Computed values

MnFeGe₂ (P2₁, #4) was studied in GGA-PBE, where its density of electronic states g(E) within roughly 0.2 eV on either side of the Fermi level equals 0.703 states/eV per atom, its electron spin polarization in an energy window around E_F equals -63.61 % and its largest atomic spin magnetic moment equals 1.981 μ_B.
The (0 1 0) face of La₃Pb₇ (Cmmm, #65) (13.0 Å film) was studied in PBE+rVV10L (remark: doubtful), where its density of electronic states g(E) within roughly 0.2 eV on either side of the Fermi level equals 0.545 states/eV per atom.
AuAg₂ (P3̄m1, #164) was studied in GGA-PBEsol, where its density of electronic states g(E) within roughly 0.2 eV on either side of the Fermi level equals 0.260 states/eV per atom and its average Fermi velocity equals 13.34 10⁵ m/s.
The (112̄0) face of Pb₂CGe (R3m, #160) (6.2 Å film) was studied in GGA-PBE (remark: doubtful: the cells may differ in a second way, such as a distortion that only some of them made, so their differences needn't come from the stated change), where its density of electronic states g(E) within roughly 0.2 eV on either side of the Fermi level equals 0.381 states/eV per atom.